Computed values

Pb3Nb2SnO9 [P-3m1]; r²SCAN; formation energy: -1.94 eV/atom
Mg4YSe5 [I4/mmm]; r²SCAN; volume: 21.5 Å³/atom
Cs2GeCl2At2 [No. 139]; PET-MAD-S 1.6 (machine-learned potential) (remark: without LO-TO splitting); highest zone-center phonon: 135 cm-1
CuZnHgBS4 [No. 82]; PET-OMAD-S (machine-learned potential) (remark: without LO-TO splitting); highest zone-center phonon: 639 cm-1
Hf7AlC2N2 [Pmm2], +1.5% biaxial strain in the (001) plane; r²SCAN; density of states within about 0.4 eV of the Fermi level: 0.455 states/eV per atom; energy relative to the unstrained cell: 8.707 meV/atom; mean in-plane stress, positive in tension: 5.980 GPa
Sn4PbZnSe6 [No. 12]; r²SCAN; electron effective mass: 0.23 m_e
shandite-type Rh3Pb2S2, biaxially strained by -1.6% in the (0001) plane; optB88-vdW; density of states within about 0.2 eV of the Fermi level: 0.463 states/eV per atom; energy relative to the unstrained cell: 5.121 meV/atom; mean in-plane stress, positive in tension: -2.938 GPa
Sr4Ni3As [Pmm2]; MS1; density of states within about 0.2 eV of the Fermi level: 0.551 states/eV per atom